HSE06 run on K2ZnPb [Cmcm] finished: computed energy gap = 0.48 eV